Computed values

transition-state theory on HSE06-D3(BJ)//r2SCAN+rVV10 run on amorphous SiO2 with 4.1 OH per nm², N,N-dimethylaniline adsorbed, 1.45 nm² cell (remark: not checked against measurements; one patch of a glass that a learned potential made; the slab has a lower form) finished: Arrhenius activation energy Ea,des for desorption of the intact molecule, T = 250 °C = 1.07 eV, log10(k_des/s⁻¹) for molecular desorption at 150 °C = 4.8, log10(k_des/s⁻¹) for molecular desorption at 250 °C = 7.3, log10(k_des/s⁻¹) for molecular desorption at 350 °C = 8.9, log10(k_des/s⁻¹) for molecular desorption at 450 °C = 10.1